DFT results

hybrid DFT (HSE06) run on Ga3AlN4 (P-43m) finished: electronic dielectric constant = 4.90, refractive index = 2.21, birefringence magnitude = 0.000, normal-incidence reflectivity from ε∞ = 0.143, electronic polarizability = 12.0 Å³ per formula unit